Calculated properties

According to MACE-MPA-0+D3(BJ) (machine-learned potential), trigonal Sn4S5Se3 [No. 156] has a shear modulus (Hill average) of 21.25 GPa, a Young's modulus (Hill average) of 53.26 GPa, an elastic constant C11 of 115.8 GPa, an elastic constant C12 of 37.73 GPa, an elastic constant C13 of 9.34 GPa and an elastic constant C33 of 38.08 GPa. According to GFN1-xTB (tight binding), zinc-blende GaP [F-43m] has a shear modulus (Hill average) of 39.31 GPa, a Young's modulus (Hill average) of 99.04 GPa, an elastic constant C11 of 105.5 GPa, an elastic constant C12 of 50.31 GPa, an elastic constant C44 of 49.80 GPa and a Poisson's ratio (Hill average) of 0.260. In experiments on GaP (F-43m), the shear modulus is 56.5 GPa, the Young's modulus is 140 GPa, the C11 is 140.5 GPa (zinc blende, 300 K), the C12 is 62 GPa (zincblende, 300 K), the C44 is 70.3 GPa (cubic) and the Poisson's ratio is 0.31 (single crystal). At the PET-MAD-S 1.6 (machine-learned potential) level, hexagonal Sr2Ag2AsBi [No. 187] shows a shear modulus (Hill average) of 27.12 GPa, a Young's modulus (Hill average) of 67.77 GPa, an elastic constant C11 of 104.4 GPa, an elastic constant C12 of 43.22 GPa, an elastic constant C13 of 20.59 GPa and an elastic constant C33 of 56.16 GPa. According to PET-OMat-S (machine-learned potential), trigonal CuCo2 [No. 164] has a shear modulus (Hill average) of 77.73 GPa, a Young's modulus (Hill average) of 203.1 GPa, an elastic constant C11 of 314.0 GPa, an elastic constant C12 of 125.9 GPa, an elastic constant C13 of 93.51 GPa and an elastic constant C33 of 318.6 GPa.